DFT results

formula & symmetry & method & remark & maximum zone-center phonon frequency (no LO-TO splitting) [cm-1] \\
\hline
V5Pb & Cmmm & DFT (r2SCAN) & without LO-TO splitting & 320 \\